the face-centered cubic Pt(111)/tetragonal TiH$_2$(101) interface was studied in r²SCAN+rVV10, where its interfacial work of separation equals 3.57 J m⁻², its minimum interfacial distance equals 1.79 angstrom and its contact potential equals 1.73 eV.
the monoclinic Nb$_2$O$_5$(111)/tetragonal Zr$_3$GeO$_8$(001) interface was studied in r²SCAN+rVV10, where its interfacial work of separation equals 1.30 J m⁻², its minimum interfacial distance equals 2.18 angstrom and its dipole-induced potential shift at the interface equals -0.00810 eV.
the orthorhombic KAs(001)/trigonal MgBr$_2$(0001) interface was studied in r²SCAN+rVV10, where its interfacial work of separation equals 0.164 J m⁻², its minimum interfacial distance equals 3.26 angstrom and its dipole-induced potential shift at the interface equals -0.256 eV.
Within r²SCAN+rVV10, the rhombohedral Ba$_2$PCl(10$\bar{1}$4)/tetragonal BaHfN$_2$(001) interface is found to have an interfacial work of separation of 0.492 J m⁻², a minimum interfacial distance of 2.81 angstrom and a dipole-induced potential shift at the interface of 0.767 eV.
Within r²SCAN+rVV10, P63/mmc Ti3SiC2(0001) on Fm-3m TaN(100), fit 2 is found to have an interfacial work of separation of 3.82 J m⁻², a minimum interfacial distance of 2.02 angstrom and a contact potential of 1.74 eV.
Within r²SCAN+rVV10, the H-phase Ti$_2$AlN(0001)/trigonal Er$_2$O$_2$Se(0001) interface (remark: this method failed a lab check: work of separation) is found to have an interfacial work of separation of 2.36 J m⁻².
the tetragonal Hf$_2$Si(211)/tetragonal Hf$_2$Ge(211) interface, fit 2 was studied in r²SCAN+rVV10, where its interfacial work of separation equals 4.81 J m⁻², its minimum interfacial distance equals 2.62 angstrom and its contact potential equals -0.0196 eV.
P-3m1 La2O2S(01-11) on F-43m AlP(110) was studied in r²SCAN+rVV10, where its interfacial work of separation equals 0.828 J m⁻², its minimum interfacial distance equals 1.74 angstrom and its dipole-induced potential shift at the interface equals -1.57 eV.
the rhombohedral Ti$_5$Al$_2$C$_3$(0001)/body-centered cubic W(100) interface, fit 4 was studied in r²SCAN+rVV10, where its interfacial work of separation equals 4.72 J m⁻², its minimum interfacial distance equals 2.51 angstrom and its contact potential equals 0.124 eV.
Within r²SCAN+rVV10, the hexagonal YSi$_2$(11$\bar{2}$0)/cubic AlAs(110) interface (remark: this method failed a lab check: work of separation) is found to have an interfacial work of separation of 0.663 J m⁻².
I41/amd Sn(100) on I4/m Ti5Te4(100), fit 3 was studied in r²SCAN+rVV10, where its interfacial work of separation equals 0.418 J m⁻², its minimum interfacial distance equals 2.87 angstrom and its contact potential equals 0.342 eV.
the tetragonal Mo$_3$B$_2$(100)/orthorhombic ThS$_2$(001) interface, fit 2 was studied in r²SCAN+rVV10 (remark: this method failed a lab check: work of separation), where its interfacial work of separation equals 2.12 J m⁻².
P63/m Si3N4(0001) on P-3m1 SnS2(0001) was studied in r²SCAN+rVV10, where its interfacial work of separation equals 0.376 J m⁻², its minimum interfacial distance equals 2.51 angstrom and its dipole-induced potential shift at the interface equals 0.789 eV.
Pm-3m CoGa(110) on Fm-3m BaTe(100) was studied in r²SCAN+rVV10 (remark: this method failed a lab check: work of separation), where its interfacial work of separation equals 0.765 J m⁻².
Within r²SCAN+rVV10, the rhombohedral NaInS$_2$(10$\bar{1}$1)/monoclinic SrSiO$_3$(100) interface, fit 3 is found to have an interfacial work of separation of 0.703 J m⁻², a minimum interfacial distance of 2.24 angstrom and a dipole-induced potential shift at the interface of 1.07 eV.
Within r²SCAN+rVV10, the hexagonal Pt$_2$B(0001)/cubic ZnSe(111)A interface (remark: this method failed a lab check: work of separation) is found to have an interfacial work of separation of 2.03 J m⁻².